Calculated properties

crystal; symmetry; method; volume [Å³/atom]
AsHf₆Sc₃Te₂₃Ti₃; No. 157; r²SCAN; 31
NaAlO2; I-42d; r²SCAN; 12